- reaction Si(OH)3-OGa(OH)2(H2O) + H2O assisted by H3PO4 (aqueous Si–O cleavage, Ga silicate cluster model), 3 extra explicit H2O, [etchant] = 1 M, associative pathway: LC-ωPBE-D3(BJ)/SMD//B3LYP-D4 (remark: this method missed its lab check; the metal has fewer neighbors than in many solids, so may react far more easily than its film; the metal may hold too few waters; forms with a further bridge, which can be much lower, were left out) Gibbs free energy of activation ΔG‡ at 25 °C for the greatest climb from the reactants or any previously reached minimum 77.2 kJ/mol, log10 of the reaction rate per bond in 1/s from the Eyring equation at 25 °C with 1 M etchant -0.7
- gas-phase protolysis CoCp2 + HCOOH → Co(HCOO)Cp + CpH: PBE0-D3(BJ)//ωB97X-D3(BJ) (remark: the same calculation in ωB97M-V missed its lab check on activation energies; part of the path wasn't followed, so the barrier may be higher) ΔH‡(298 K) from separated reactants on the quartet surface 35.5 kJ/mol
- amorphous InZnO_x (In/Zn = 1/3), Zn atom (bonded to 4 O; 3.78 Å from the defect) at an O vacancy holding one H (charge +1; as H on metal; the missing O was bonded to 1 In and 3 Zn; nearest metals Zn at 2.0 Å, Zn at 2.0 Å, In at 2.4 Å, Zn at 2.4 Å and Zn at 3.2 Å): r2SCAN (remark: such values missed their lab check; a learned potential made the glass) ⁶⁷Zn quadrupole coupling constant (C_Q) -12.5 MHz, η_Q 0.50
- amorphous In-Ga oxide (In:Ga = 1:1), Ga atom (bonded to 4 O; 3.76 Å from the defect) at interstitial H (charge +1; as a hydroxyl; nearest metals Ga at 2.4 Å, In at 2.7 Å, In at 2.8 Å, Ga at 3.1 Å and Ga at 3.3 Å): r2SCAN (remark: such values missed their lab check; a learned potential made the glass) ⁷¹Ga quadrupole coupling constant (C_Q) 8.1 MHz, η_Q 0.44
- amorphous InGaZnO4 of low density (5.24 g/cm³), Zn atom (bonded to 4 O; 2.52 Å from the defect) at interstitial H (charge -1; as a hydroxyl; nearest metals Ga at 2.4 Å, Zn at 2.5 Å, Ga at 3.1 Å, Ga at 3.6 Å and Zn at 3.6 Å): LAK on r2SCAN geometries (remark: such values missed their lab check; a learned potential made the glass; it may ionize in a larger cell; metals trap two of the electrons, and in HSE06 such forms are almost never as stable as charge +1; includes a lasting rearrangement of the glass) ⁶⁷Zn quadrupole coupling constant (C_Q) 20.4 MHz
- SiH3⁻ formation from As(SiH3)2 by gas-phase DEA with loss of neutral As(SiH3): PBE0-D3(BJ)//ωB97X-D3(BJ) (remark: not checked against measurements) thermodynamic threshold energy at 0 K 1.35 eV
- wurtzite ZnO with Li on 16.7% of the cation sites and Al on 16.7% of the cation sites, stress-free, one quasi-random Zn32Li8Al8O48 cell, single domain: HSE06 (remark: not checked against measurements) piezoelectric modulus e33 1.10 C m⁻², piezoelectric modulus e31 -0.45 C m⁻², piezoelectric modulus e15 -0.40 C m⁻², substrate-clamped piezoelectric coefficient (e31,f) -0.95 C m⁻²
- the intermediate in the aqueous cleavage of the Ga-O bond of Ga(OH)2(H2O)-OGa(OH)2(H2O) (a cluster model of Ga2O3) by HCl, 3 further explicit waters, etchant at 1 mol/L, its parts already together, a path on which the metal first binds the new group; at this point: with the bond whole and a new group other than water on the metal: B3LYP-D4/C-PCM Ga–O(leaving group) distance 1.900 Å, Ga–Cl distance to the incoming group 2.212 Å, new bond–leaving group bond angle 109 deg
- amorphous Si-O-C network in which 9% of the atoms are C and none are H (model stoichiometry Si42C10O64), one Ne atom, transition state at a single cell's bottleneck: centre to nearest atom of the empty glass 2.44 Å, ring composition 9 Si and 9 O, shortest guest–glass separation Ne···O 2.49 Å: r2SCAN+rVV10 (remark: the glass is a bond-switching model) neon partial charge from Bader analysis -0.02 e, displacement of the most displaced atom of the amorphous host 0.09 Å, glass-network distortion energy ΔE_dist 0.03 eV
- In_3 supported on Si(100)(2×1)-H, two H per dimer (one on each dimer atom): r2SCAN+rVV10 (remark: this method missed its lab check; reactions weren't searched for, so a lower one may exist) energy of the surface-bond-breaking configuration relative to the lowest-energy intact configuration -0.35 eV
- gas-phase reaction BH2(OH) → BH(OH) + H: a collision-limit estimate on ωB97M(2)//PBE0-D3(BJ) (remark: not checked against measurements) maximum possible log10 k∞ at 200 °C, k∞ in s⁻¹ -31.4, maximum possible log10 k∞ at 300 °C, k∞ in s⁻¹ -23.0, maximum possible log10 k∞ at 400 °C, k∞ in s⁻¹ -17.1
- IrO(CH2CHCH2)* → Ir(CH2CHCH2)* + O* on Ir(211): rev-vdW-DF2 (remark: this method puts whole depositions too far uphill) ΔE_r (each adsorbed species calculated separately) -0.71 eV
- LaOs4B4 [P42/n], r2SCAN structure: r2SCAN areal ballistic conductance for transport normal to the (001) plane 0.430 ×10¹⁵ S/m², areal ballistic conductance for transport normal to the (100) plane 0.339 ×10¹⁵ S/m², areal ballistic conductance for transport normal to the (110) plane 0.341 ×10¹⁵ S/m², areal ballistic conductance for transport normal to the (101) plane 0.410 ×10¹⁵ S/m², areal ballistic conductance for transport normal to the (111) plane 0.397 ×10¹⁵ S/m²
- clean C54-TiSi2(001) slab, Si atom (in H7NSi3; bonded to 2 H and N, and to Ti of the surface) of reacted trisilylamine (split into H8NSi3 (on Si and Ti) and H (on Si and Ti)), coverage = 0.64/nm2: r2SCAN+rVV10 (remark: the thin slab distorts; the surface is metastable, as it has a lower form; other products may be lower) internuclear distance of the silicon-hydrogen bond 1.50 Å, internuclear distance of the silicon-nitrogen bond 1.93 Å, r(Si_ads–Ti_surf) 2.56 Å, height above the topmost non-hydrogen atom of the adsorbate-free surface 2.0 Å
- amorphous oxide with a metal composition of In:Ga:Zn = 3:1:1, O atom (bonded to 2 In, 1 Ga and 1 Zn; 2.24 Å from the defect) at an O vacancy (charge +2; the missing O was bonded to 2 In and 2 Zn; nearest metals Zn at 2.2 Å, In at 2.4 Å, In at 2.5 Å, Zn at 2.7 Å and Ga at 3.4 Å): HSE06 on r2SCAN geometries (remark: such values missed their lab check; a learned potential made the glass) ¹⁷O C_Q -3.45 MHz
- cyclo[CH(CH2CH3)CH2CH2CH2CH2CH2]* + * → cyclo[C(CH2CH3)CH2CH2CH2CH2CH2]* + H* over Mo(111): harmonic transition-state theory on rev-vdW-DF2 (remark: this method missed its lab check on barriers) lg(k_fwd/s⁻¹) at 200 °C 8.1, lg(k_fwd/s⁻¹) at 300 °C 8.8, lg(k_fwd/s⁻¹) at 400 °C 9.4, base-10 logarithm of the per-site reverse rate constant in s⁻¹ at 300 °C and unit coverages 7.8, log10 of the fraction of gas-phase collisions with the surface that lead to reaction at 300 °C -1.3
- single Li impurity atom in a bond-switched amorphous SiO2 network at ordinary density, charge state +1, E_F at midgap, averaged over the lowest-energy site of each cell: r2SCAN+rVV10 on r2SCAN geometries (remark: not checked against measurements; the glass is a bond-switching model) incorporation energy with respect to bulk Li -1.83 eV, insertion energy relative to an isolated Li atom -3.45 eV
- a-SiO2 terminated by OH at an areal density of 4.1 nm⁻², band of the O-H stretch of hydrogen-bonded OH bonded to Si (one mode per cell) at the reacting site before the step O-H* + O-HfCl3* → (O)2HfCl2* + HCl (earlier: HfCl4 binds at O-H and loses Cl as HCl), cell covering 1.5 square nanometres: rev-vdW-DF2 (remark: such values missed their lab check in r2SCAN+rVV10; one small patch, and a learned potential made the glass) ω_harm 3367 cm^-1
- RuHCl(CO)3/Ru(0001): optB88-vdW//rev-vdW-DF2 (remark: the same calculation in rev-vdW-DF2 missed its lab check; a ligand is bound by another atom than usual; some starts fell apart, so it may be short-lived) E_form (ref. Ru(s), CH4(g), H2O(g), HCl(g), H2(g)) 1.82 eV
- isolated slab with 5 metal-atom layers built from bulk P21/c HfO2 in the (-111) orientation, 2 H2O(ads) per side per cell, cell area 44 Å²: LDA on r2SCAN+rVV10 geometries (remark: not checked against measurements; sensitive to the arrangement of H) abs. face-to-face vacuum-level offset 0.00 eV
- Ru(chd)(CO)2 adsorbed on Al-terminated RuAl(100), chd: 1,3-cyclohexadiene: r2SCAN+rVV10//rev-vdW-DF2 (remark: the same calculation in rev-vdW-DF2 missed its lab check) E_form using solid Ru and CH4, H2O and H2 gases as references 8.86 eV
- Rh(110) slab with a single Pt-for-Rh substitution at 4.0 Å depth: rev-vdW-DF2 perpendicular height of platinum measured from the outermost atoms of the clean surface -3.93 Å, deviation of the platinum atom from the regular lattice position 0.02 Å, nearest-neighbor Pt–Rh distance 2.68 Å, Bader charge of the platinum atom -0.25 e, Δr_max (host atoms) 0.04 Å
- W [Im-3m, #229], magnesium replacing tungsten at the pure screw (1/2)⟨111⟩ dislocation, Burgers vector b = 1/2⟨111⟩, ξ = ⟨111⟩, linear defect density of 1 per 8.2 Å: r2SCAN on PBEsol geometries (remark: this method missed its lab check) binding energy to the dislocation (positive = attractive) 0.50 eV
- GeH4 on fluorinated wurtzite ZnO(10-10), surface F density 11.9 × 10¹⁴ cm⁻², molecular adsorption, coverage 0.75 nm⁻²: r2SCAN+rVV10 (remark: the surface is metastable, as it has a lower form) substrate deformation energy E_def,sub 0.13 eV, molecular deformation energy on adsorption 0.04 eV, interaction energy between the deformed adsorbate and the deformed surface -0.55 eV, nonlocal correlation contribution to the adsorption energy (dispersion) -0.21 eV, zero-point energy change upon adsorption (ΔZPE) 0.05 eV, highest harmonic ν̃ of the adsorbate 2211 cm^-1
- clean TiN (100) facet, reaction MoF6 → MoF6* (between the inhibitors) at a full inhibitor layer of butanal (bound by butanal → C4H7O* + ½ H2; 5.6 per nm²), cell footprint 1.78 nm²: rev-vdW-DF2//r2SCAN+rVV10 (remark: not checked against measurements) ΔE, separated reactants → adsorbed products -2.33 eV
- sapphire (Al2O3), As dopant on an O site (AsO), charge-state-specific ground-state geometry: HSE06 (remark: not checked against measurements) (-/0) defect level above the top of the valence band 4.66 eV, pressure coefficient of ε(0/-1) − E_V 19 meV/GPa, pressure derivative of the (0/-1) level depth below the conduction-band minimum 32 meV/GPa
- gaseous SnCl3(OSiH3), name: trichloro(siloxo)tin: binary-encounter-Bethe (BEB) theory on Hartree-Fock orbitals with an ωB97M-V threshold (remark: not checked against measurements) total electron-impact ionization cross section Q_ion(12 eV) 0.0649 Å², total electron-impact ionization cross section Q_ion(15 eV) 1.32 Å², total electron-impact ionization cross section Q_ion(20 eV) 5.34 Å², total electron-impact ionization cross section Q_ion(30 eV) 11.1 Å², total electron-impact ionization cross section Q_ion(50 eV) 15.7 Å², total electron-impact ionization cross section Q_ion(70 eV) 16.6 Å²
- Li2AgSn [F-43m], (001) top surface, current along [110], single crystal with fully diffuse surfaces: r2SCAN + a Boltzmann size-effect model (remark: not checked against measurements; its bulk resistivity comes from a calculation that missed its lab check) ρ_film (5 nm, 295 K) 19.8 μΩ cm, ρ_film (10 nm, 295 K) 14.9 μΩ cm, ρ_film (20 nm, 295 K) 12.0 μΩ cm
- the bcc W(110) / Si-terminated fluorite CoSi2(111) junction, listed from the bottom up, matched at 12:7 surface cells, strained by up to 1.4%, each crystal's close-packed rows turned from the last one's by 24°: r2SCAN (remark: an idealized interface) vertical spacing between the top W plane and the bottom CoSi2 plane 2.07 Å, nearest-neighbour W–Si distance from the lower W to the upper CoSi2 2.39 Å, nearest-neighbour W–Co distance from the lower W to the upper CoSi2 2.73 Å
- amorphous oxide with a metal composition of In:Ga:Zn = 4:1:1, O atom (bonded to 4 In; 3.04 Å from the defect) at an O vacancy holding one H (charge +1; as H on metal; the missing O was bonded to 2 In, 1 Ga and 1 Zn; nearest metals In at 2.1 Å, Ga at 2.1 Å, In at 2.2 Å, Zn at 2.4 Å and Zn at 3.4 Å): r2SCAN (remark: such values missed their lab check; a learned potential made the glass) ¹⁷O C_Q 2.50 MHz, η_Q 0.41
- Al [Fm-3m], in uniaxial strain normal to (110), lateral lattice held: PBEsol tensile stress (true) at 1.2% extension 1.43 GPa, tensile stress (true) at 3% extension 3.25 GPa, tensile stress (true) at 6% extension 5.64 GPa, tensile stress (true) at 9% extension 7.30 GPa, tensile stress (true) at 12% extension 8.48 GPa, tensile stress (true) at 15% extension 9.31 GPa
- gas-phase dissociative ionization e⁻ + iPrOH → (CH3)2COH⁺ + H + 2 e⁻, parent molecule: isopropanol: r2SCAN-D4//ωB97X-D3(BJ) thermodynamic threshold energy at 0 K 9.91 eV